Simulation summary

Mg4ZnS5 [R3m, no. 160] by LDA -> formation energy per atom -1.32 eV per atom
platinous sulfide (PtS) [P4_2/m, no. 84], -1.5% (001) biaxial strain by r2SCAN -> energy relative to the unstrained structure 6.449 meV/atom, average of the two in-plane principal stresses (tension taken as positive) -4.067 GPa
RbMg4Sb3 [P4/mmm], at 4 GPa by r2SCAN -> min. optical phonon freq. at Γ (imag. as negative) 65.90 cm^-1
HfRh3 [R-3m, no. 166] by PBEsol -> electronic density of states near the Fermi level (within about 0.4 eV) 0.913 states/eV per atom, frequency of the highest optical mode at Γ in the computed cell 233.7 cm^-1